Computed values

[r2SCAN] YbGa intermetallic (Pm-3m, No. 221), (110) face, 10.0 Å film: average nearest-neighbor distance ⟨dNN⟩ = 3.029 angstrom, geometric slab thickness excluding atomic radii = 8.017 angstrom, minimum nearest-neighbour distance = 3.012 angstrom
[r2SCAN] Nb₂CrMn intermetallic (Fm-3m, No. 225), (110) face, 10.8 Å film: average nearest-neighbor distance ⟨dNN⟩ = 2.645 angstrom, geometric slab thickness excluding atomic radii = 8.875 angstrom, minimum nearest-neighbour distance = 2.626 angstrom
[PBEsol] orthorhombic CrB(100) surface, 5.8 Å film: average nearest-neighbor distance ⟨dNN⟩ = 1.921 angstrom, geometric slab thickness excluding atomic radii = 4.353 angstrom, minimum nearest-neighbour distance = 1.731 angstrom
[r2SCAN] Y3RhPd2InSn2 (Amm2), (010) surface, 13.3 Å film: average nearest-neighbor distance ⟨dNN⟩ = 2.824 angstrom, geometric slab thickness excluding atomic radii = 11.56 angstrom, minimum nearest-neighbour distance = 2.706 angstrom
[HSE06] calcium magnesium fluoride (CaMgF₄) (C2/c, No. 15), (010) face, 10.8 Å film: average nearest-neighbor distance ⟨dNN⟩ = 1.979 angstrom, geometric slab thickness excluding atomic radii = 10.12 angstrom, minimum nearest-neighbour distance = 1.871 angstrom
[r2SCAN] barium palladium arsenide (BaPdAs) (P-6m2, No. 187), (11-20) face, 4.3 Å film: average nearest-neighbor distance ⟨dNN⟩ = 2.642 angstrom, geometric slab thickness excluding atomic radii = 2.744 angstrom, minimum nearest-neighbour distance = 2.380 angstrom
[r2SCAN] PtAuCuIn intermetallic (I-4m2, No. 119), (100) face, 9.9 Å film: average nearest-neighbor distance ⟨dNN⟩ = 2.692 angstrom, geometric slab thickness excluding atomic radii = 9.087 angstrom, minimum nearest-neighbour distance = 2.631 angstrom
[r2SCAN] SrSn5Te6 (C2/m), (010) surface, 6.7 Å film: average nearest-neighbor distance ⟨dNN⟩ = 3.109 angstrom, geometric slab thickness excluding atomic radii = 4.489 angstrom, minimum nearest-neighbour distance = 3.083 angstrom